Simulation summary

Q: What does r²SCAN give for Zn2Au6Mg (P-3m1, trigonal) (remark: elastically unstable)?
A: The ρ is 14.8 g/cm³.

Task: estimate the r²SCAN result for ZrBi2SrO6 (R3, rhombohedral) (remark: elastically unstable).
Answer: ρ 7.25 g/cm³

Q: What does r²SCAN give for ZnMn2Hf3 (P4/mmm, tetragonal)?
A: The ρ is 11.2 g/cm³.

Q: What does r2SCAN+U give for MnInWO6 (P42nm)?
A: The ρ is 7.15 g/cm³.